BaNb2O6 (C2/m) by r2SCAN, of the electrons alone => refractive index anisotropy (Δn) 0.062, optical index n 2.024
GeS$_{3}$Sn (No. 9) by r2SCAN, of the electrons alone, at long wavelengths => refractive index anisotropy (Δn) 0.266, optical index n 2.459
Cs$_{2}$Hf$_{2}$KS$_{10}$Sc$_{3}$ (No. 8) by r2SCAN, of the electrons alone, at long wavelengths => refractive index anisotropy (Δn) 0.499, optical index n 2.261
BiSI (P3m1) by r2SCAN, of the electrons alone => refractive index anisotropy (Δn) 0.738, optical index n 2.891
K$_{2}$PdS$_{2}$ (No. 71) by r2SCAN, of the electrons alone, at long wavelengths => refractive index anisotropy (Δn) 0.928, optical index n 2.283
LiCa2LuSe4 (Cmmm) by r2SCAN, of the electrons alone, at long wavelengths => refractive index anisotropy (Δn) 0.093, optical index n 2.341
MgNaSb$_{2}$Y (No. 156) by r2SCAN, of the electrons alone, at long wavelengths => refractive index anisotropy (Δn) 0.121, optical index n 3.354
LiBr3·2H2O (P2/m) by r2SCAN, of the electrons alone => refractive index anisotropy (Δn) 0.857, optical index n 1.867
KB2F7 (Pc) by r2SCAN, of the electrons alone, at long wavelengths => refractive index anisotropy (Δn) 0.015, optical index n 1.338
ordered Na$_{0.25}$Li$_{0.75}$I (No. 29) by r2SCAN, of the electrons alone, at long wavelengths => refractive index anisotropy (Δn) 0.017, optical index n 1.716
MgSnS2 (I41/amd) by r2SCAN, of the electrons alone, at long wavelengths => refractive index anisotropy (Δn) 1.605, optical index n 4.047
CsCuO$_{2}$ (No. 63) by HSE06, of the electrons alone, at long wavelengths => refractive index anisotropy (Δn) 0.713, optical index n 1.850
S$_{2}$TeTl$_{6}$ (No. 157) by r2SCAN, of the electrons alone, at long wavelengths => refractive index anisotropy (Δn) 0.078, optical index n 3.593
Be$_{2}$HgTe$_{4}$Zn (No. 82) by r2SCAN, of the electrons alone, at long wavelengths => refractive index anisotropy (Δn) 0.107, optical index n 2.897
PbICl (R-3m) by r2SCAN, of the electrons alone, at long wavelengths => refractive index anisotropy (Δn) 0.223, optical index n 2.226
HgNbO$_{3}$ (No. 12) by r2SCAN, of the electrons alone => refractive index anisotropy (Δn) 0.330, optical index n 2.134
Pb$_{2}$Se$_{2}$SnTe (No. 164) by r2SCAN, of the electrons alone, at long wavelengths => refractive index anisotropy (Δn) 0.023, optical index n 4.962
C$_{4}$Cl$_{2}$Hg$_{2}$N$_{4}$Zn$_{3}$ (No. 8) by r2SCAN, of the electrons alone, at long wavelengths => refractive index anisotropy (Δn) 0.388, optical index n 1.667
CsKS$_{2}$Te (No. 36) by r2SCAN, of the electrons alone, at long wavelengths => refractive index anisotropy (Δn) 0.590, optical index n 2.248
Pb3TeSe2 (P-3m1) by r2SCAN, of the electrons alone, at long wavelengths => refractive index anisotropy (Δn) 0.045, optical index n 4.412
gallium oxychloride (No. 29) by r2SCAN, of the electrons alone => refractive index anisotropy (Δn) 0.066, optical index n 1.692
BiS2 (C2/m) by r2SCAN, of the electrons alone => refractive index anisotropy (Δn) 0.604, optical index n 3.460
potassium germanium iodide (No. 9) by r2SCAN, of the electrons alone, at long wavelengths => refractive index anisotropy (Δn) 0.281, optical index n 2.313
PbSe6Br2 (C2/m) by r2SCAN, of the electrons alone, at long wavelengths => refractive index anisotropy (Δn) 0.125, optical index n 2.489
potassium metasilicate (No. 63) by r2SCAN, of the electrons alone, at long wavelengths => refractive index anisotropy (Δn) 0.020, optical index n 1.547 [lab value: K2SiO3 (phase not stated): refractive index 1.521 (at 589 nm, middle principal value, 298 K)]
Br$_{2}$CsISn (No. 127) by r2SCAN, of the electrons alone => refractive index anisotropy (Δn) 0.747, optical index n 2.549
triclinic MoO$_{3}$·H$_{2}$O by r2SCAN, of the electrons alone, at long wavelengths => refractive index anisotropy (Δn) 0.272, optical index n 1.869
LuNaO$_{2}$ (No. 166) by HSE06, of the electrons alone, at long wavelengths => refractive index anisotropy (Δn) 0.182, optical index n 1.800
GeHgTe$_{5}$ (No. 82) by r2SCAN, of the electrons alone, at long wavelengths => refractive index anisotropy (Δn) 0.626, optical index n 4.100
CaF$_{6}$Th (No. 150) by HSE06, of the electrons alone, at long wavelengths => refractive index anisotropy (Δn) 0.014, optical index n 1.563
Be$_{2}$F$_{6}$KLi (No. 134) by r2SCAN, of the electrons alone, at long wavelengths => refractive index anisotropy (Δn) 0.004, optical index n 1.222
AsAuNa$_{2}$ (No. 63) by r2SCAN, of the electrons alone, at long wavelengths => refractive index anisotropy (Δn) 2.106, optical index n 3.632